Simulation summary

With GFN1-xTB (tight binding), we obtain for LiInC12 [P6/mmm] a volume of 10.9 Å³ per atom.

Calculations on BaSrPt2As2 [P-3m1] (-2% strain applied along the [11-20] axis) with PET-OMAD-S (machine-learned potential) yield a volume of 24.2 Å³ per atom.